DFT results

Formula, Symmetry, System, Theory, Remark, Result
InGaScAlO6, #8, "+3% strain along [010], no Poisson relaxation", PBE, -, calculated energy gap 2.00 eV
Cs2Ba2Cl3Br3, Pmm2, -, optB88-vdW, doubtful: it includes the strain energy of another functional's geometry, E_form -2.43 eV per atom